Task: estimate the LDA on PBEsol geometries result for randomly distributed B interstitials in Al3Sc (scandium trialuminide) (#221) (defect-to-lattice-site ratio 5.8:100).
Answer: N(E_F) 0.36 states/(eV atom)

Q: What does LDA on PBEsol geometries give for fluorine atoms randomly occupying iridium lattice sites in IrAl (#221) (6.1 defects per 100 lattice sites, i.e. 12% of the Ir sublattice) (remark: many defects may have changed form on relaxing; not fully relaxed)?
A: The N(E_F) is 0.18 states/(eV atom).

Task: estimate the r2SCAN on PBEsol geometries result for Ru36Al24O40 in amorphous form (amorphized by a melt-quench cycle) (remark: its elements have begun to separate, so it may depend on the cell's size; a learned potential made the glass).
Answer: DOS at the Fermi level 0.39 states/(eV atom)

Q: What does PBEsol + non-self-consistent spin-orbit coupling on rescaled r2SCAN geometries give for a freestanding (111) thin film (t = 0.78 nm) of OsAl (#221) (atomic layers: 9, termination: Al on both faces)?
A: The N(E_F) is 0.805 states/(eV atom).

Q: What does PBEsol on rescaled r2SCAN geometries give for a free-standing 1.7 nm diameter [100] nanowire of TaP (I41md) (48 atoms per repeat, as Ta24P24) (remark: another spin state competes)?
A: The N(E_F) is 0.625 states/(eV atom).

Q: What does GGA-PBEsol give for tin atoms randomly occupying molybdenum lattice sites in Mo (molybdenum) (#229) (defect-to-lattice-site ratio 12.0:100)?
A: The N(E_F) is 0.59 states/(eV atom).

Q: What does PBEsol on rescaled r2SCAN geometries give for a free-standing 3.9 nm thick (100) film of PtAl (P213) (32 atomic layers, both faces Al/Pt-terminated and cut 0.92 Å above the next Al/Pt layer)?
A: The N(E_F) is 0.133 states/(eV atom).

Q: What does LDA on PBEsol geometries give for palladium atoms randomly occupying copper lattice sites in CuAl2 (copper dialuminide) (#140) (2.9 defects per 100 lattice sites, i.e. 9% of the Cu sublattice)?
A: The N(E_F) is 0.34 states/(eV atom).